Computed values

r²SCAN on HSE06 geometries predicts that Rh on Hf's site in monoclinic HfO2 (space group P21/c) (charge +1, spin 1, about C1 symmetry, nucleus: O with 1 Rh at 1.90 Å and 2 Hf at 2.12 Å, 1.9 Å from the atom with the most spin) (remark: in a test radical the isotropic part was over 25% off the all-electron value) has an isotropic ¹⁷O HFCC of -9.06 MHz and a ¹⁷O anisotropic HFCC A_aniso (A∥ = A_iso + 2A_aniso) of -10.5 MHz.